Calculated properties

pristine tantalum (110) substrate, surface Ta atom (bonded to 10 Ta, and to O of the adsorbate; 0.1 Å above the adsorbate-free surface's top heavy atom; one of 3 alike) beside adsorbed atomic O, coverage 0.81 per nm²
functional: r²SCAN+rVV10
minimum Ta–Ta bond length: 2.81 Å
max. Ta-Ta bond distance: 3.33 Å
surface–adsorbate Ta–O bond length: 2.03 Å